Formula  Symmetry  Case  Theory  Near-Fermi-level density of states (DOS, window half-width ≈ 0.4 eV) [states/eV per atom]
LiNiAl2  Fm-3m  neutral Ni vacancy defect, 32-atom cell  r²SCAN  0.237